formula & case & functional & remark & result \\
\hline
In$_{2}$O$_{3}$ (amorphous) & In atom (bonded to 6 O; to 5 O without the defect; 3.83 Å from the defect) at an O vacancy (charge 0; the missing O was bonded to 3 In; nearest metals In at 1.5 Å, In at 2.0 Å, In at 2.3 Å, In at 3.4 Å and In at 3.6 Å) & HSE06 on r²SCAN geometries & such values missed their lab check, which had only other elements; a learned potential made the glass; it may ionize in a larger cell & quadrupole coupling C_Q of ¹¹⁵In -201 MHz \\
anatase TiO$_{2}$ supercell of 24 formula units with 2 Ti replaced by In and 1 O vacancy & lowest-energy configuration found, zero stress, space group Pmm2 & r²SCAN+rVV10 & not checked against measurements & share of O in the valence band edge 0.96; share of Ti in the conduction band edge 0.97 \\